Calculated properties

* GeSb$_2$Se$_4$ [R3m, no. 160]: LDA calculated occupied-unoccupied gap 0.187 eV